Q: What does LDA on r2SCAN geometries give for 1/2[1-10](110) slip in Cu (Fm-3m) (remark: not checked against measurements)?
A: The γ_us (normal relaxation only) is 838 mJ/m².

Task: estimate the r2SCAN ΔSCF on r2SCAN+rVV10 geometries result for an O atom (bonded to S, and to Al of the surface) of intact adsorbed SO2 on bare RuAl(110) (coverage 1.00 per nm²) (remark: its lab check passed, but had no case like this).
Answer: O 1s core-level binding energy (CLBE, Fermi-level reference, aligned to one measured peak) 530.18 eV

Q: What does r2SCAN+rVV10 give for lone Fe adatom on a suspended 1H-MoS2 sheet, one layer thick, with a 21.8° tilt boundary of pentagons and heptagons with S-S bonds (at the highest point of the minimum-energy path through the sheet)?
A: The normal distance to the central plane of the 2D layer is 0.78 Å, the q_Bader(Fe) is 0.75 e, the Hirshfeld magnetic moment of Fe is 2.73 μ_B, the N↑ − N↓ is 4 μ_B, the minimum Fe–S separation is 2.20 Å and the minimum Fe–Mo separation is 2.61 Å.

Task: estimate the HSE06 ΔSCF on r2SCAN+rVV10 geometries result for a C atom (in C5H8O2; bonded to 2 C and O) of reacted acetylacetone (enol) (inserted into a surface Si-Si bond) on NH2/H-terminated Si(100)-(2×1) (one of each per dimer, all NH2 on the same side of the dimer row) (areal coverage of 0.85 per square nanometer) (remark: not checked against measurements; other products may be lower).
Answer: C 1s core-level binding energy shift ΔE_B referenced to C bonded to O and 2 C in the free Hacac molecule (1.31, 1.38 and 1.49 Å from its heavy neighbors) -2.61 eV

Q: What does rev-vdW-DF2 in Quantum ESPRESSO on VASP's geometries give for an antiparallel bilayer of HfS2 on H-MoTe2 in AbA BaC stacking (sites lettered from the bottom, anions in capitals, strained to a common lattice) (remark: not checked against measurements; rough, as the gap is nearly or fully closed)?
A: The electrostatic potential jump from the vacuum below to the vacuum above is -261.8 mV.

Q: What does DLPNO-CCSD(T)/CBS//B3LYP-D4 plus ωB97M-V/SMD solvation give for the aqueous cleavage of the Si-Si bond of SiH2-SiH2 in the ring SiH2(SiH2)3 (a cluster model of amorphous silicon) by HF (microsolvated by 3 extra waters, 1 mol/L etchant, associative route) (remark: this method missed its lab check)?
A: The reactant-complex free energy at 25 °C, referenced to the free reactants is 33.9 kJ/mol, the G(TS1) − ΣG(isolated reactants) at 25 °C (Si–F bond formation and 2 H transfers) is 86.0 kJ/mol, the free-energy difference at 25 °C (first intermediate, an adduct, minus separated reactants) is 81.6 kJ/mol, the relative Gibbs energy of TS2 (Si-Si cleavage, 25 °C, separated reactants = 0) is 86.9 kJ/mol, the free energy of intermediate 2, with the bond cleaved and a new group on the centre, relative to the isolated reactants at 25 °C is 70.2 kJ/mol and the ΔG‡ of TS3 (step with 2 H transfers) with respect to the separated reactants at 25 °C is 73.5 kJ/mol.

Task: estimate the r2SCAN+rVV10 result for vacancy-compensated Gd-doped Pca2₁ ZrO2, Gd on 6.25% of cation sites and vacancies on 1.56% of O sites ((001) epitaxial film, biaxial strain of -2%, alloy modelled by one Zr30Gd2O63 SQS, spatially uniform switching by oxygen transit through the metal planes, via Pbcm) (remark: 4f levels left out).
Answer: V/N_cation at the transition state 33.08 Å3 and computed E_gap (at the transition state) 3.63 eV

Q: What does rev-vdW-DF2 give for the reaction Cu(hfac)2* → Cu(hfac)* + hfac* on Al-terminated θ-CuAl2(001) precovered with 0.5 hfac per nm² (1.83 nm² cell, hfac: hexafluoroacetylacetonate) (remark: this method missed its lab check on clean surfaces' barriers; an adsorbed state may be short-lived; it may split as it lands; the surface itself rearranges; no saddle was found on the path; the top lies below the separated reactants or products)?
A: The top of the proposed energy profile, referenced to the adsorbed reactant is -0.02 eV.